SrCoGe3 (space group Cmmm) was studied in r²SCAN, where its quadrupole coupling size (Co) equals 38.8 MHz and its highest NQR line (Co) equals 7.67 MHz. Within r2SCAN+rVV10, C12H8CuN4S2 (space group C2/c) is found to have a quadrupole coupling size (S) of 34.5 MHz and a highest NQR line (S) of 17.3 MHz. BaZr(BO3)2 (space group R-3c) was studied in r²SCAN, where its quadrupole coupling size (Zr) equals 3.04 MHz, its highest NQR line (Zr) equals 0.911 MHz, its field gradient Vzz (B) equals 2.71 ×10²¹ V/m², its field gradient's asymmetry (B) equals 0.00, its quadrupole coupling size (B) equals 2.66 MHz and its highest NQR line (B) equals 1.33 MHz. Mg2PtZn3 (space group R-3m) was studied in r²SCAN, where its quadrupole coupling size (Zn) equals 21.9 MHz and its highest NQR line (Zn) equals 6.48 MHz. Within r²SCAN, Sr2InReN4 (space group P-1) is found to have a quadrupole coupling size (Re) of 513 MHz and a highest NQR line (Re) of 145 MHz. Within r²SCAN, NaCaAlSi2O7 (space group P21) is found to have a quadrupole coupling size (Ca) of 2.52 MHz, a highest NQR line (Ca) of 0.540 MHz, a field gradient Vzz (Al) of 1.83 ×10²¹ V/m², a field gradient's asymmetry (Al) of 0.04, a quadrupole coupling size (Al) of 6.47 MHz and a highest NQR line (Al) of 1.94 MHz. C5H3AgBrNO3S (space group C2/c) was studied in r2SCAN+rVV10, where its quadrupole coupling size (Br) equals 570 MHz and its highest NQR line (Br) equals 286 MHz. Within r²SCAN, SrPtZnAl (space group R3m) is found to have a quadrupole coupling size (Zn) of 27.9 MHz, a highest NQR line (Zn) of 8.37 MHz, a field gradient Vzz (Al) of 5.00 ×10²¹ V/m², a field gradient's asymmetry (Al) of 0.00, a quadrupole coupling size (Al) of 17.7 MHz and a highest NQR line (Al) of 5.31 MHz.